Simulation summary

Formula, Space group, System, Method, Remark, Result
Fe2N3NaSr2, Cc, -, DFT (r2SCAN), doubtful, formation enthalpy -0.6 eV/atom
HfN5Sc5, C2/m, pressure: 9 GPa, r²SCAN+SOC, -, "near-Fermi-level density of states (DOS, window half-width ≈ 0.4 eV) 0.265 states/eV per atom"